Calculated properties

PBEsol on HSE06 geometries run on wurtzite GaN (P63mc), B on Ga's site next to interstitial Ga, charge 0, spin 1/2, about Cs symmetry, nucleus: N with 1 B at 1.32 Å and 2 Ga at 1.88 Å, with the most spin (remark: the sign means little, as η is near 1) finished: ¹⁴N nuclear quadrupole coupling constant = -3.03 MHz
r2SCAN+rVV10 run on bare wurtzite ZnO(10-10), Si atom (in H2ISi; bonded to 2 H and I, and to O of the surface) of reacted SiH2I2 (split into H2ISi (on O and Zn) and I (on Zn)), coverage 0.75 per nm² (remark: other products may be lower) finished: silicon–hydrogen bond length = 1.47 angstrom, silicon–iodine bond length = 2.59 angstrom, length of the Si-O bond to the substrate = 1.61 angstrom, height h above the top non-H atom of the adsorbate-free slab = 1.8 angstrom
transition-state theory on RPBE with r2SCAN+rVV10's prefactor run on a single Co adatom on Mo(110) with Sb in a quarter of its top layer (remark: not checked against measurements; the adatom is metastable, as it's lower once it enters or rearranges the surface; functionals disagree on its spin; the added element's arrangement is assumed) finished: jump rate per path along the easiest diffusion direction at 25 °C = 0.0033 s⁻¹, jump rate per path along the easiest diffusion direction at 100 °C = 3.2 s⁻¹, jump rate per path along the easiest diffusion direction at 250 °C = 7900 s⁻¹, jump rate per path along the easiest diffusion direction at 400 °C = 600000 s⁻¹
r2SCAN molecular dynamics run on clean (111) surface of copper, one impact of a neutral 35 eV Ar atom, arriving at 90° to the surface plane, directed at a point 0.1 Å from the center of the broadest gap among the uppermost atoms, line of approach 1.36 and 1.47 Å from two top copper atoms, target at 0 K, depths beneath the host's outermost atom, negative toward the vacuum (remark: one trajectory, not a mean) finished: projectile kinetic energy E_k at time 27.8 fs = 12.83 eV, projectile kinetic energy E_k at time 41.2 fs = 3.70 eV, projectile kinetic energy E_k at time 113.6 fs = 1.18 eV, projectile kinetic energy E_k at time 158.6 fs = 2.14 eV, projectile kinetic energy E_k at time 197.5 fs = 2.42 eV, projectile kinetic energy E_k at time 235.5 fs = 2.43 eV
PBEsol on HSE06 geometries run on 3C-carborundum (F-43m), Fe_Si defect, 3C polytype, charge 0, spin 2, about C3v symmetry, nucleus: Fe with 4 C at 1.97 to 1.99 Å, part of the defect and with the most spin (remark: transition-metal guests' couplings missed their lab check; may be spin-contaminated; the orbital term is left out, and may be large) finished: isotropic component of the ⁵⁷Fe A tensor = -7.33 MHz, ⁵⁷Fe dipolar hyperfine parameter A_dip (A∥ = A_iso + 2A_dip) = -1.96 MHz
harmonic transition-state theory on RPBE//rev-vdW-DF2 run on Hf(NH3)F3*-to-Hf(NH2)(HF)F2* step over the Hf/N-terminated HfN(100) facet finished: log₁₀ of the forward rate constant k_f (s⁻¹) at 200 °C = -4.9, log₁₀ of the forward rate constant k_f (s⁻¹) at 300 °C = -1.7, log₁₀ of the forward rate constant k_f (s⁻¹) at 400 °C = 0.5, log₁₀ of the backward rate constant k_b (s⁻¹) at 300 °C = 12.4
PBE0-D3(BJ)//ωB97X-D3(BJ) (ωB97X-V for some structures) run on reactant complex of the gas-phase oxidative addition Ru(cymene) + CH3OH → RuH(cymene)(CH3O), triplet; cymene: p-cymene (remark: not checked against measurements) finished: 298 K enthalpy referenced to the isolated reactants = -58.2 kJ mol⁻¹
r2SCAN on r2SCAN+rVV10 geometries run on bare Cu2O(111), surface O atom (bonded to H and 3 Cu; 0.2 Å below the adsorbate-free surface's top heavy atom) beside intact adsorbed HCOOH, coverage 0.81 per nm² (remark: another termination may be more stable; the surface is metastable, as it has a lower form; partly dissociated, with a bond stretched by over 18%; includes a rearrangement of the slab) finished: ground-state Bader charge of O = -1.14 e, q_Bader(O) with the core hole (hole charge included) = -0.75 e